First-principles data

With r2SCAN meta-GGA, we obtain for CaUO4 (R-3m) (at 600 K) a 50% quantile of the κL-weighted phonon frequency distribution for a 100 nm grain size of 107 cm-1 and a 90% quantile of the κL-weighted phonon frequency distribution for a 100 nm grain size of 461 cm-1.